At the DFT-r2SCAN level, Ce15BiO32 in Im-3m, No. 229 shows a volume of 13.4 Å³ per atom.
According to DFT-r2SCAN, Mg16NiTi15O48 in R3, No. 146 has a volume of 10.1 Å³ per atom.
According to DFT-r2SCAN, TaNiPd4Au4 in Amm2, No. 38 has a volume of 15.7 Å³ per atom.
According to DFT-r2SCAN, Ti3WN6 in Fdd2, No. 43 has a volume of 11.2 Å³ per atom.